a-SiO2 with 4.1 OH/nm², reaction O-H* + O-POCl2* → (O)2POCl* + HCl (later ligand exchange; following O-H* + POCl3 → O-POCl2* + HCl; the grafted P is bonded to one O of the surface), surface supercell of 1.45 nm² / ωB97M-V//r2SCAN+rVV10 with a CCSD(T) cluster correction (remark: r2SCAN+rVV10 missed its lab check on barriers; one patch of a glass that a learned potential made) / forward reaction barrier, Ea,fwd: 2.12 eV / activation energy of the reverse reaction starting from the adsorbed products: 2.21 eV
H-saturated Ge(100)-(2×1) dimer surface, one H per dimer atom, reaction Ge-H* + Ti(NMe2)4 → Ge-NMe2* + TiH(NMe2)3 (ligand's swap with surface hydrogen), surface supercell of 1.28 nm² / HSE06-D3(BJ)//r2SCAN+rVV10 (remark: not checked against measurements; a lower path may exist) / forward barrier, highest climb from a minimum to a saddle point: 1.01 eV / ΔE‡ measured from the infinitely separated reactants: 0.18 eV / reverse activation barrier with an intermediate as starting state: 0.20 eV / overall kinetic barrier for reaction and desorption (largest cumulative climb between any state and a later one): 1.62 eV
(100) silicon with a 2×1 dimer reconstruction and every dimer atom singly I-terminated, etch step (*Si)2(*SiI)SiI + HF(g) → (*Si)2(*SiI)SiF + HI(g) (HF replacing I), in-plane cell area of 1.18 nm² / r2SCAN+rVV10 (remark: this method missed its lab check on barriers; includes the strain of a crowded layer) / intrinsic activation barrier (referenced to the adsorbed reactants): 1.19 eV / transition-state energy minus the sum of the isolated reactant energies: 0.95 eV / reverse barrier height measured from the adsorbed product state: 1.62 eV